DFT results

1. nitrogen vacancy near the Si3N4/Si(001) interface, distance to interface 2 = 0.2 Å, in a-Si3N4, Si coordination number 3: HISS (remark: one site in one model; a nearby site is lower; a lower state of another sort isn't counted; the same calculation in HSE06 missed its lab check) thermodynamic charge-state transition energy (+3/+1) from the top of the silicon valence band 0.17 eV, thermodynamic charge-state transition energy (+1/0) from the top of the silicon valence band 0.84 eV